DFT results

Q: What does DFT-HSE06 give for a sheet of AlBN2?
A: The VBM depth below vacuum is 6.19 eV.

Q: What does DFT-PBE give for a neutral vacancy on the nitrogen sublattice (V_N) (site 2 of 6) in Ga5AlN6 (Cm) (24-atom cell) (remark: doubtful)?
A: The total magnetization of the cell is 0.291 μB and the largest local spin magnetic moment μ_spin is 0.014 μB.

Q: What does RPBE give for a (0001) film of FeCo2 (about 12 Å thick ({111} on the underlying cubic axes))?
A: The calculated band gap is 0.00 eV.

Task: estimate the DFT-r2SCAN result for the rock-salt YN(001) surface (9.7 Å film).
Answer: VBM depth below vacuum 3.29 eV